1. rhombohedral BiGeTe3 [R-3]: DFT-HSE06 theoretical least direct gap 0.83 eV, theoretical band gap with spin-orbit coupling 0.16 eV
2. AgZn2BO4 [Pmn21]: DFT-r2SCAN shear modulus 53 GPa, Young's modulus 142 GPa
3. trigonal SiSe2 [P-3m1]: rev-vdW-DF2 magnetic moment 0.00 μB/atom
4. tetragonal Ag2CuPSe4 [I-4]: DFT-r2SCAN theoretical band gap 0.64 eV